| crystal | space group | case | theory | remark | result |
|---|---|---|---|---|---|
| Mo (molybdenum) | Im-3m, No. 229 | ordered Rh-for-Mo substitution (1 per 16 Mo sites), uncharged Mo15Rh ordered cell, symmetry Pm-3m, pulled along [100] under uniaxial stress | r2SCAN | - | length of the most stretched Mo–Mo bond at 11.2% tensile strain 3.586 Å; length of the most stretched Mo–Mo bond at 12.5% tensile strain 3.638 Å; length of the most stretched Mo–Mo bond at 13.8% tensile strain 3.687 Å; length of the most stretched Mo–Mo bond at 15% tensile strain 3.731 Å |
| orthorhombic ZrSi2 (zirconium disilicide) | Cmcm, No. 63 | Y_Zr defect | RPBE on r²SCAN geometries | not checked against measurements | dissolution energy of Y with elemental bulk Y and Zr as reference states 0.49 eV |
| hexagonal Ti2AlC | P63/mmc, No. 194 | Ni_i defect | PBEsol on r²SCAN geometries | not checked against measurements | heat of solution of Ni from bulk nickel 0.00 eV |
| elementary step Zn(C2H5)2* → Zn(C2H5)* + C2H5* on Ir(111) at an Cl precoverage of 6.8 nm⁻² | - | surface cell area 1.03 nm² | rev-vdW-DF2 | this method missed its lab check on clean surfaces' barriers; an adsorbed state may be short-lived; it may split as it lands; the saddle is mainly another motion than the bond's breaking | activation energy from the adsorbed reactant 0.02 eV |
| 2H-aluminum nitride | - | Y_Al–Ge_Al pair, charge 0, spin 1/2, about C1 symmetry, nucleus: Al with 4 N at 1.87 to 1.89 Å, 3.17 Å from the atom with the most spin | DD-PBE0 on HSE06 geometries | this charge is never the stable one | ²⁷Al CQ 1.64 MHz; Voronoi atomic spin population ρ 0.014 electrons |
| silicon-doped AlSb (F-43m) with a dopant concentration of 5.4×10²⁰ atoms/cm³ (3.12% of the antimony replaced) | - | regular array of uncharged dopant atoms, r2SCAN+rVV10-optimized cell of the undoped host, spin-orbit effects omitted | TASK on r²SCAN geometries | the same calculation in HSE06 missed its lab check | calculated dopant-induced band-gap change ΔEg between host-derived band edges -0.038 eV |
| wurtzite gallium nitride | P63mc, No. 186 | V_N–S_N pair, ground-state configuration in each charge state | r2SCAN | not checked against measurements | lowest principal elastic dipole moment at charge 0 (positive sign: defect expands the lattice) 4.0 eV; second-largest principal component of the elastic dipole tensor for charge state 0 (positive if the defect expands the lattice) 10.5 eV; largest eigenvalue of the defect force-dipole tensor at charge 0 (positive when the defect expands the lattice) 26.0 eV |
| β-Si3N4(0001) with 6.0 NH2 and 6.0 NH per nm² | - | O atom (in C5CrO5; bonded to C; 2.4 Å above the adsorbate-free surface's top heavy atom; one of 4 alike) of the adsorbed product of the step Cr(CO)6 → Cr(CO)5* + CO, coverage 0.67 per nm² | r²SCAN ΔSCF on r²SCAN+rVV10 geometries | not checked against measurements; the product may have lower forms | O 1s BE shift, initial-state part (reference: O bonded to C in gas-phase Cr(CO)6) -1.62 eV |
| 3C-silicon carbide | F-43m, No. 216 | V_Si–C_Si pair, 3C stacking, Q = -1 e, electron spin 3/2, symmetry ≈ Cs | DD-PBE0 on HSE06 geometries | - | integrated spin density summed over all C sites 2.85 electrons; integrated spin density summed over all Si sites 0.15 electrons |
| alpha-quartz silica | - | H_i–S_O pair, ground-state configuration in each charge state | HSE06 | not checked against measurements | variation in defect formation energy with Fermi level at the top of the valence band, charge state +1, isotropic volume change of -1.5% 56 meV; variation in defect formation energy with Fermi level at the top of the valence band, charge state +1, isotropic volume change of +1.5% -48 meV; change in defect formation energy at -2% biaxial strain in the (001) plane for charge state +1, with the Fermi level at the VBM 135 meV; change in defect formation energy at +2% biaxial strain in the (001) plane for charge state +1, with the Fermi level at the VBM -98 meV; change in defect formation energy at -1% strain under uniaxial stress along [100] for charge state +1, most favorable orientation, Fermi level at the VBM 13 meV; change in defect formation energy at +1% strain under uniaxial stress along [100] for charge state +1, most favorable orientation, Fermi level at the VBM -42 meV |
| trigonal V2N (divanadium nitride) | P-31m, No. 162 | Bi_N defect, energetically preferred site among the inequivalent ones | RPBE on r²SCAN geometries | not checked against measurements | defect formation energy of dissolved Bi, chemical potentials set by bulk Bi and N2 10.12 eV |
| dimerized Si(100) (2×1) with a monolayer of F, one on each dimer atom | - | C atom (bonded to 3 H and Al; one of 2 alike) of intact adsorbed AlMe2Cl, at a coverage of 0.85/nm² | r²SCAN on r²SCAN+rVV10 geometries | at best metastable, as a reacted form is lower | ground-state q_Bader(C) -0.74 e; Q_Bader of C (final state, incl. core-hole charge) -1.39 e; Bader electrons gained by the adsorbate upon core-hole creation (overestimates the charge transfer) 0.09; spread of initial-state C 1s binding-energy shifts over like sites (maximum minus minimum) 0.16 eV |